Computed values

## tetragonal Hf2CuSb3 [P-4m2], at the r2SCAN equilibrium geometry
PBEsol + Boltzmann transport with a constant mean free path results
remark: the same calculation in r2SCAN missed its lab check; a component's sign depends on the scattering that is assumed; so anisotropic that a polycrystal's value can lie far from the mean
normal Hall coefficient at 295 K (low field along a, negative for n-type conduction): -1.19 ×10⁻¹⁰ m³/C
low-field ordinary RH (295 K, H ∥ c): 2.07 ×10⁻¹⁰ m³/C
295 K ordinary Hall coeff. (low field, avg. over directions, − for electrons, + for holes): -0.104 ×10⁻¹⁰ m³/C